Simulation summary

| Formula | System | Functional | E_surf [J/m²] |
|---|---|---|---|
| anti-CdI2-type Ta2C | (01-12) slab | DFT (PBEsol) | 3.23 |